Calculated properties

Q: What does HSE give for electrons trapped by the film itself in amorphous La2Si2O7 (remark: this method missed its lab check; a learned potential made the glass)?
A: The standard deviation over sites of the vertical charge transition level above the VBM, charge -1 to 0 is 0.29 eV and the standard deviation over sites of the vertical charge transition level above the VBM, charge -2 to -1 is 1.29 eV.

Task: estimate the r2SCAN+rVV10 result for amorphous Al0.51Mg0.49O1.25 (remark: a learned potential made the glass).
Answer: Cahill–Pohl κ_min at room temperature 1.4 W/mK, Cahill–Pohl κ_min(T → ∞) 1.8 W/mK, longitudinal acoustic (LA) sound velocity v_LA 7.63 km/s and transverse sound velocity 4.22 km/s

Q: What does HSE give for Gd on the Al site (Gd(Al)) in amorphous aluminum-oxygen (40 at.% Al and 60 at.% O) (remark: this method failed its lab check; a learned potential made the glass; the carrier often lies away from the defect)?
A: The standard deviation of the thermodynamic transition level ε(+1/0) with respect to the VBM, over sites is 0.31 eV.

Q: What does r2SCAN+rVV10 give for amorphous Se0.78In0.14Sn0.08 (remark: a learned potential made the glass; this method failed its lab check; its conductivities tend to be low)?
A: The Allen-Feldman thermal conductivity at room temperature is 0.152 W/mK and the thermal diffusivity (300 K) is 0.112 mm²/s.